Simulation summary

| compound | space group | case | theory | softest optical mode frequency at q = 0 (negative if unstable) [cm-1] |
|---|---|---|---|---|
| MgBeGe₂P₄ | I4̄ | -2% biaxial strain parallel to (110) | DFT (PBEsol) | 102.1 |